Calculated properties

## AgF (P63/mmc), (10-10) surface, 7.9 Å film
r2SCAN results
average nearest-neighbor distance: 2.362 Å
film thickness (nucleus to nucleus): 6.293 Å
shortest nearest-neighbor distance: 2.324 Å

## Hg<sub>2</sub>Rb<sub>4</sub>O (C2/m, #12), (010) surface plane, 6.3 Å film
r2SCAN results
average nearest-neighbor distance: 2.717 Å
film thickness (nucleus to nucleus): 5.775 Å
shortest nearest-neighbor distance: 2.478 Å

## MgSr<sub>2</sub>S<sub>3</sub> (P-3m1, #164), (10-10) surface plane, 3.5 Å film
HSE06 results
average nearest-neighbor distance: 2.660 Å
film thickness (nucleus to nucleus): 2.821 Å
shortest nearest-neighbor distance: 2.610 Å

## IrSi (P21/c), (010) surface, 15.9 Å film
r2SCAN results
average nearest-neighbor distance: 2.393 Å
film thickness (nucleus to nucleus): 14.24 Å
shortest nearest-neighbor distance: 2.314 Å

## InCu<sub>3</sub>Se<sub>4</sub> (I-42m, #121), (100) surface plane, 14.0 Å film
r2SCAN results
average nearest-neighbor distance: 2.389 Å
film thickness (nucleus to nucleus): 13.87 Å
shortest nearest-neighbor distance: 2.282 Å

## Al<sub>2</sub>Fe<sub>3</sub>B<sub>2</sub> (Cmmm, #65), (110) surface plane, 5.7 Å film
PBEsol results
average nearest-neighbor distance: 2.116 Å
film thickness (nucleus to nucleus): 5.178 Å
shortest nearest-neighbor distance: 1.724 Å

## Al<sub>3</sub>Mn (P4<sub>2</sub>/mnm, #136), (100) surface plane, 6.2 Å film
r2SCAN results
average nearest-neighbor distance: 2.448 Å
film thickness (nucleus to nucleus): 5.402 Å
shortest nearest-neighbor distance: 2.366 Å

## Bi<sub>2</sub>Se<sub>2</sub>Te (R3m, #160), nanosheet, 1 layer
HSE06+D3 results
average nearest-neighbor distance: 2.960 Å
distance between the outermost atomic planes: 7.081 Å
length of lattice vector a: 4.200 Å